Computed values

compound  space group  system  method  E_sol(Mg_Y) [eV]  heat of solution of magnesium on the yttrium sublattice at the solubility limit [eV]  Mg_Y defect relaxation volume ΔV_rel [Å3]  Mg_Y–vacancy binding energy [eV]
YGa2  #191  isolated Mg solute atom  r2SCAN  0.24  0.60  -1.4  0.22